Calculated properties

Task: estimate the r²SCAN result for orthorhombic LaMg6Ni6 (Immm).
Answer: interband ε2 (0.5 eV) 109, interband ε2 (0.75 eV) 58, interband ε2 (1 eV) 41, interband ε2 (1.25 eV) 31, interband ε2 (1.5 eV) 28 and interband ε2 (2 eV) 15